## underdense amorphous InGaZnO4 of density 5.24 g/cm³, hydroxyl's O at interstitial H (charge +1)
LAK with a full core hole on r2SCAN geometries results
remark: such values missed their lab check; a learned potential made the glass; some sites aren't minima in HSE06; some sites include a lasting rearrangement of the glass
center of gravity of the O K-edge absorption spectrum between 528 and 548 eV (broadened by 1 eV, calibrated against the measured peak of ZnO, lowest of 36 sites): 538.86 eV
centroid energy E_c of the O K-edge X-ray absorption spectrum (integration window 528–548 eV, 1 eV broadening, measured ZnO peak as energy calibrant, largest value for 36 sites): 539.74 eV
1-sigma spread of the intensity-weighted mean energy of the O K-edge absorption over 36 sites: 0.24 eV
site-averaged O K-edge NEXAFS centroid for the 5 atoms with a first coordination shell of 1 Ga and 1 Zn (528–548 eV window, 1 eV broadening, calibrated to the experimental peak position of ZnO): 539.29 eV
centroid of the O K-edge X-ray absorption spectrum between 528 and 548 eV, broadened by 1 eV, aligned to the experimental peak of ZnO and averaged over the 4 sites where O is coordinated by 2 In: 539.19 eV
site-averaged O K-edge NEXAFS centroid for the 6 atoms with a first coordination shell of 2 In and 1 Zn (528–548 eV window, 1 eV broadening, calibrated to the experimental peak position of ZnO): 539.02 eV

## amorphous In-Ga-Zn oxide (In:Ga:Zn = 1:2:1), O atom (of those within 4 Å) whose 1s level changes most at an O vacancy (charge +2)
r2SCAN with a full core hole results
remark: such values missed their lab check; a learned potential made the glass; some sites aren't minima in HSE06; some sites include a lasting rearrangement of the glass
centroid energy E_c of the O K-edge X-ray absorption spectrum (integration window 528–548 eV, 1 eV broadening, measured ZnO peak as energy calibrant, largest value for 34 sites): 538.99 eV
1-sigma spread of the intensity-weighted mean energy of the O K-edge absorption over 34 sites: 0.26 eV
site-averaged O K-edge NEXAFS centroid for the 6 atoms with a first coordination shell of 2 Ga and 1 Zn (528–548 eV window, 1 eV broadening, calibrated to the experimental peak position of ZnO): 538.67 eV
site-averaged O K-edge NEXAFS centroid for the 3 atoms with a first coordination shell of 2 Ga and 2 Zn (528–548 eV window, 1 eV broadening, calibrated to the experimental peak position of ZnO): 538.48 eV
centroid of the O K-edge X-ray absorption spectrum between 528 and 548 eV, broadened by 1 eV, aligned to the experimental peak of ZnO and averaged over the 3 sites where O is coordinated by 3 Ga: 538.73 eV
site-averaged O K-edge NEXAFS centroid for the 3 atoms with a first coordination shell of 2 In and 1 Ga (528–548 eV window, 1 eV broadening, calibrated to the experimental peak position of ZnO): 538.35 eV